With DFT-r2SCAN, we obtain for a Zn atom (neighbours O at 1.97, 1.98 and 2.01 Å; H at 1.67 Å; nearest metal Zn at 2.69 Å; 1.67 Å from the defect) at interstitial H (charge -1; as H on metal; nearest metals Zn at 1.7 Å, Zn at 1.7 Å, Zn at 2.6 Å, Zn at 2.6 Å and Zn at 2.7 Å) in amorphous ternary oxide containing indium and zinc in a mole ratio of 1 to 3 (remark: not checked against measurements; a learned potential made the glass; usually not the lowest form at this charge; without the cell's charged background, about 0.2 eV higher per unit of positive charge; with the core hole its sign may differ) a ΔE_B(Zn 1s, initial state) with respect to the pristine-film Zn average of 0.48 eV and an initial-state ΔBE(Zn 1s) vs. the same atom without the defect of 0.54 eV. With DFT-r2SCAN, we obtain for Re2C [P63/mmc] (r2SCAN structure) a resistivity–mean free path product for transport along a, constant-λ approximation of 16.1 ×10⁻¹⁶ Ω m², a product of bulk resistivity and electron mean free path for current along c, with constant mean free path of 6.74 ×10⁻¹⁶ Ω m² and a product of bulk resistivity and electron mean free path ρ_0λ (constant λ, conductivity averaged over directions) of 11.0 ×10⁻¹⁶ Ω m². With DFT (LDA), we obtain for tetragonal (P42/nmc) Hf0.5Zr0.5O2 with Al on 6.25% of the cation sites, Ge on 3.12% of the cation sites and compensating vacancies on 1.56% of the O sites (stress-free, one quasi-random Zr15Hf14Al2GeO63 cell) (remark: the same calculation in r2SCAN+rVV10 missed its lab check; the tetragonal cell is distorted, and is tetragonal only on average) a mean static dielectric constant at fixed strain of 27.7, a lowest principal static dielectric constant at constant strain of 19.9, an ε_2^S (static, ε_1^S ≤ ε_2^S ≤ ε_3^S, principal values) of 30.4 and an ε_max^S (static, largest principal value) of 32.9. Measurements on Au2YSi2 (I4/mmm) find a = 4.23, c = 10.18 Å (ThCr2Si2 type, X-ray powder diffraction). Calculations on tetragonal Au₂YSi₂ [No. 139] with RPBE yield a cell parameter a of 4.3091 Å and a cell parameter along the c axis of 10.2874 Å. With PBEsol ΔSCF on r2SCAN+rVV10 geometries, we obtain for a surface N atom (bonded to 2 H and Si, and to Zr of the adsorbate; 0.2 Å above the adsorbate-free surface's top heavy atom) beside the adsorbed product of the step N-H* + Zr(NMe2)4 → N-Zr(NMe2)3* + HNMe2 on β-Si3N4(0001) with 6.0 NH2 and 6.0 NH per nm² (coverage 0.67 per nm²) (remark: its lab check passed, but had no case like this; the product may have lower forms) a N 1s core-level binding energy (CLBE, from the surface's pre-adsorption vacuum level, aligned to one measured peak) of 402.51 eV and a binding energy offset of the nitrogen 1s photoemission peak from the substrate's own peak of 1.96 eV. With RPBE//rev-vdW-DF2, we obtain for the surface reaction CF₃C(O)₂CC(CF₃)O_ads → CC(CF₃)O_ads + CF₃C(O)O_ads over Rh(211) (remark: not checked against measurements) an energy of reaction with all species adsorbed separately of -2.61 eV. Calculations on O-deficient site (V_O) with added S close to the a-Al₂O₃/a-InGaZnO₄ interface (1.5 Å into the amorphous InGaZnO4 from interface 1) with DFT-HSE06 (remark: one site in one model; the carrier is trapped on other atoms nearby; not checked against measurements) yield an energy gain on capture of a free S atom (positive if bound) without change of the charge state +1 of 3.04 eV and an energy gain on capture of a free S atom (positive if bound) without change of the charge state 0 of 4.43 eV. With transition-state theory on ωB97M-V//r2SCAN+rVV10, we obtain for the reaction O-H* + GeH4 → O-GeH3* + H2 on amorphous HfO2 with 6.7 OH per nm² (1.19 nm² cell, gas at 10 Pa) (remark: r2SCAN+rVV10 missed its lab check on sticking probabilities; one patch of a glass that a learned potential made) an Arrhenius activation energy at 250 °C, relative to the adsorbed state of 1.57 eV, a log10 of the rate constant from the adsorbed state in s⁻¹ at 250 °C of -4.8, a log10 of the backward rate constant (s⁻¹) at 250 °C of -1.3 and a log10 of the probability of reaction per gas-surface collision at 250 °C of -15.4. With ωB97X-D3(BJ), we obtain for the gas-phase reaction Mo(N(CH3)2)4 + SiH3NHSiH3 → Mo(N(SiH3)2)(N(CH3)2)3 + HN(CH3)2 (second reactant: a molecular model of an imide bridge; surface modeled: silicon nitride) a change in entropy from reactants to products at 298 K and 1 bar of 7.3 J/(mol K) and a zero-point energy difference (products minus reactants) of 4.5 kJ mol⁻¹. Calculations on cubic Ge [No. 227] (in shear on (111) along [-1-12], other stresses relaxed) with DFT-r2SCAN yield a minimum eigenvalue of the acoustic tensor at 14% shear strain of 21.2 GPa and a minimum eigenvalue of the acoustic tensor at 21% shear strain of 12.1 GPa. Calculations on tungsten-site erbium in tungstenite (WS₂) [No. 194] (in the growth that favours it most, with chemical potentials relative to the elements of -5.88 eV for Er and -2.68 eV for W) with r2SCAN+rVV10 with HSE06 band edges (remark: the defect may not keep this charge in a larger cell; the guest's 4f shell is frozen; not checked against measurements) yield an E_f(q = +1, E_F = E_VBM) of 4.09 eV. With LAK on r2SCAN geometries, we obtain for a Zn atom (bonded to 3 O; 3.97 Å from the defect) at an O vacancy (charge +2; the missing O was bonded to 1 Ga and 3 Zn; nearest metals Ga at 2.5 Å, Zn at 2.6 Å, Zn at 2.7 Å, Zn at 2.8 Å and Ga at 3.6 Å) in amorphous ternary oxide containing gallium and zinc in a mole ratio of 1 to 1 (remark: such values missed their lab check; a learned potential made the glass; includes a lasting rearrangement of the glass) a ⁶⁷Zn quadrupole coupling constant (C_Q) of 54.8 MHz. With HSE06 on r2SCAN geometries, we obtain for a Zn atom (bonded to 4 O; 3.85 Å from the defect) at interstitial H (charge +1; as a hydroxyl; nearest metals In at 2.6 Å, Ga at 2.6 Å, In at 3.0 Å, Ga at 3.0 Å and Zn at 3.5 Å) in a-InGaZnO₄ (low density, 5.53 g/cc) (remark: such values missed their lab check; a learned potential made the glass; includes a lasting rearrangement of the glass; the sign means little, as η is near 1) a ⁶⁷Zn quadrupole coupling constant (C_Q) of -22.3 MHz. With r2SCAN-D4/SMD//B3LYP-D4, we obtain for HCl attack on an In(OH)₂(H₂O)-SbH₂ cluster representing InSb with In–Sb bond rupture in aqueous medium (3 further explicit waters, etchant at 1 mol/L, its parts already together, a path on which the metal first binds the new group) (remark: this method missed its lab check; includes the metal's uptake of water; the metal may hold too few waters) a complexation free energy at 25 °C (reactant complex minus separated reactants) of -52.5 kJ mol⁻¹, a relative Gibbs energy of TS1 (In-Cl formation, 25 °C, separated reactants taken as zero) of -40.3 kJ mol⁻¹, a Gibbs energy change at 25 °C from the separated reactants to the first intermediate (bond uncleaved, metal bearing a new group other than water) of -76.2 kJ mol⁻¹, a free energy at 25 °C of the second activated complex (3 hydrogen transfers) relative to the sum of the individual reactant free energies of 49.2 kJ mol⁻¹, a ΔG of the second intermediate vs. separated reactants (bond intact, new ligand other than H2O on the metal, 25 °C) of 5.4 kJ mol⁻¹ and a Gibbs free energy change from the separated reactants to the product complex at 25 °C of -5.7 kJ mol⁻¹. Calculations on an isolated pair of neutral Ga and Te atoms (lowest electronic state found, relative to the separate atoms) with scalar-relativistic MP2 (remark: not checked against measurements) yield an interatomic potential at 1.4 Å of 28.09 eV, an interatomic potential at 1.5 Å of 17.41 eV, an interatomic potential at 1.6 Å of 10.22 eV, an interatomic potential at 1.8 Å of 2.114 eV, an interatomic potential at 2 Å of -1.381 eV and an interatomic potential at 2.2 Å of -2.642 eV. With DFT (LDA), we obtain for sphalerite-structure AlN:(Ca,Hf) with 16.7 at.% Ca and 16.7 at.% Hf relative to all cations (stress-free, one quasi-random Al32Ca8Hf8N48 cell) (remark: not checked against measurements) a relative energy (wurtzite phase = 0) of 72.0 meV per formula unit. Calculations on the etch step ClF3(g) → Cl (on 1 Al) + 2 F (each on 1 Al) + F (on 2 Al) (ClF3 breaking its Cl-F bond) on Al (111) surface, no adsorbates (1.10 nm² cell) with r2SCAN+rVV10 (remark: not checked against measurements) yield a product energy with respect to the separated reactants of -12.34 eV. With r2SCAN+rVV10, we obtain for the reaction RuCpEt(CO)2 → Ru(C5H5)Et(CO)* + CO* (RuCpEt(CO)2 = dicarbonyl(cyclopentadienyl)(ethyl)ruthenium) at a full inhibitor layer of butanethiol (bound by BuSH → C4H9S* + ½ H2; 5.7 per nm²), less one molecule per cell, on bare Ru(0001) slab (1.57 nm² cell) (remark: not checked against measurements; the inhibitors move aside, over an unknown barrier; the top may be a constrained point on the way into the layer) a transition-state energy referenced to the reactants at infinite separation of 0.79 eV and a ΔE‡ shift of the TS level by the inhibitor (inhibited − uninhibited, best site on each) of 3.96 eV. Calculations on the gas-phase reaction Al(EtCp)Cl2 → Al(CH3)Cl2 + cyclo[C(CH2)CHCHCHCH] with optB88-vdW//PBE0-D3(BJ) (remark: not checked against measurements) yield a 298 K enthalpy of reaction of 129.0 kJ mol⁻¹. Calculations on IrF on Si-precovered Ir(111) (16.5 Si/nm²) (1.03 nm² cell) with rev-vdW-DF2 (remark: the surface itself rearranges; the layer rearranges into a lower form than its reference; the layer is metastable) yield a nearest-neighbour Ir_ads–Si_surf distance of 2.27 Å, a shortest Ir-Ir bond length at the adsorbate/surface interface of 3.07 Å and an intra-adsorbate Ir–F bond length of 1.92 Å. Calculations on N2 adsorbed on Ni-terminated δ-Ni2Si(100) (axes b < a < c) with r2SCAN+rVV10//rev-vdW-DF2 (remark: the same calculation in rev-vdW-DF2 missed its lab check) yield an adsorption energy, with more negative values meaning stronger binding of -1.02 eV and an E_f (vs. NH₃(g), H₂(g)) of 0.97 eV. With BEEF-vdW on rescaled rev-vdW-DF2 geometries, we obtain for subsurface interstitial O under the Si-terminated MnP-type RhSi(011) surface (axes b < a < c, 1.3 O atoms/nm², most stable site 2.15 to 4.3 Å deep) (remark: the same calculation in rev-vdW-DF2 missed its lab check on pure metals; a whole plane shifted sideways, so it may depend on the slab's size) an energy of absorption of oxygen with respect to gaseous H₂O minus H₂ (negative when exothermic) of 2.30 eV and an E − E(O on surface) of 2.15 eV. With harmonic transition-state theory on RPBE//rev-vdW-DF2, we obtain for SiH₃SiH₂SiH₂(ads) → SiH₂SiH₂(ads) + SiH₃(ads) on mixed-terminated (Ni/Si) NiSi(111) a log10(k_1/s⁻¹), forward step, T = 200 °C of 4.5, a log10(k_1/s⁻¹), forward step, T = 300 °C of 5.7, a log10(k_1/s⁻¹), forward step, T = 400 °C of 6.6 and a lg(k_rev/s⁻¹) at 300 °C, site-normalised, unit coverages of -3.2. With DFT (LDA), we obtain for rutile TiO2 with 1 Mg for Ti and 2 interstitial H in 8 formula units (lowest arrangement found, stress-free, space group Cm, the ideal rutile cell's axes a ≤ b) (remark: the same calculation in PBEsol on the r2SCAN+rVV10 structure missed its lab check) an electronic contribution to the permittivity along a of 6.19, a high-frequency relative permittivity ε_∞ in the b direction of 6.24 and a clamped-ion dielectric constant in the c direction of 7.19. Calculations on a neutral Lu atom interacting with a neutral Os atom in vacuum (lowest electronic state found, the interaction energy over the bare nuclei's repulsion) with scalar-relativistic r2SCAN (remark: not checked against measurements; lacks spin-orbit coupling, which matters here) yield a screening function at r = 1.1 Å of 0.00217, a screening function at r = 1.2 Å of 0.00141, a screening function at r = 1.3 Å of 0.000894, a screening function at r = 1.4 Å of 0.000545, a screening function at r = 1.5 Å of 0.000311 and a screening function at r = 1.6 Å of 0.000157. With r2SCAN+rVV10 with PBEsol's Born charges and ε∞, we obtain for the perovskite modification of LaLuO₃ (stress-free, space group Pnma, pseudocubic axes a ≤ b ≤ c, single domain at 0 K and fixed strain) (remark: not checked against measurements) an a-axis large-signal dielectric constant κ for a ±1 MV/cm field swing of 32.7, a P_ind along a at 1 MV/cm of 2.81 μC/cm2 and a dielectric energy density under a field of 1 MV/cm applied along a of 1.41 J/cm³. Calculations on Mn on Ga's site in beta-Ga2O3 [C2/m] (charge 0, spin 2, on the Ga site with 6 O at a mean 2.00 Å, about C1 symmetry, nucleus: Ga with 4 O at 1.83 to 1.87 Å, 3.28 Å from the atom with the most spin, mean of 2 alike) with DFT-HSE06 yield a ⁶⁹Ga quadrupole coupling constant of 14.8 MHz, a η_EFG of 0.78, a spin-up minus spin-down electron count in the atom's Voronoi cell of 0.003 electrons, a s-orbital spin population in the atom's PAW sphere of 0.001 electrons and a p-projected spin magnetization within the atom's PAW sphere of 0.002 electrons. With PBE0-D3(BJ)//ωB97X-D3(BJ), we obtain for Br⁻ production by DEA to gas-phase SnCl₃Br with SnCl₃ as the neutral fragment (remark: not checked against measurements) an E_th (thermochemical, 0 K) of -0.28 eV. With r2SCAN+rVV10 on rescaled r2SCAN geometries, we obtain for interstitial oxygen in cubic Mo [No. 229] (most stable site, O next to 6 Mo, O taken from H2O with release of H2) (remark: the same calculation in r2SCAN missed its lab check on heats of solution) a solution energy without ZPE correction of 2.19 eV and an energy of solution corrected for zero-point vibrations using r2SCAN frequencies of 1.94 eV. With RPBE//r2SCAN+rVV10, we obtain for the ligand transfer O* + SOCl2 → O-SOCl* + Cl*, which hands Cl to a top Zr atom (originally bonded to 6 O) on clean (-111)-oriented slab of monoclinic ZrO₂ (1.33 nm² cell) (remark: not checked against measurements) an adsorption energy of the reactant in the initial state, negative when bound of 0.18 eV. Calculations on a Hf atom (bonded to 4 Cl, and to 2 O of the surface) of intact adsorbed HfCl4 on Al₂O₃ (amorphous, bare surface) (coverage 0.90 per nm²) with PBEsol ΔSCF on r2SCAN+rVV10 geometries (remark: its lab check passed, but had no case like this; one small patch, and a learned potential made the glass; its calibration, in a metal, may not carry over; at best metastable, as a reacted form is lower; less sure for a transition metal in a compound) yield a Hf 4f7/2 core-level binding energy (CLBE, from the surface's pre-adsorption vacuum level, aligned to one measured peak) of 22.80 eV. Calculations on CH₂C(CH₂)N* → CH₂CN* + CH₂* on Si-terminated CoSi₂(111) with rev-vdW-DF2 (remark: this method missed its lab check) yield a forward activation barrier from the adsorbed reactant of 1.79 eV.